| crystal | case | theory | remark | stable charge across the gap of amorphous InGaZnO4 [e] |
|---|---|---|---|---|
| Sn_Ga point defect close to the interface of amorphous SiO2 on amorphous InGaZnO4 | a-InGaZnO4 side of interface 1, d = 0.2 Å | r²SCAN | one site in one model; shallow levels aren't counted | 1 |
| an O vacancy with added 2 H near the interface of amorphous Al2O3 on amorphous InGaZnO4 | 0.6 Å into the amorphous Al2O3 from interface 1 | r²SCAN | one site in one model; shallow levels aren't counted; the passivant doesn't stay bonded at the defect | 4 |